Simulation summary

rev-vdW-DF2 run on I transfer from adsorbed SiICH2CHCH2 to the Ni/Si-terminated NiSi(010) surface (unit cell with b < a < c) to give SiCH2CHCH2* and I* finished: r(Si···I) of the scissile bond in the transition structure = 3.48 Å, absolute value of the transition-state imaginary frequency, frozen slab = 13 cm^-1, Bader charge on the adsorbate in the transition state (net) = -1.30 e, ZPE(TS) − ZPE(reactant state) = -0.01 eV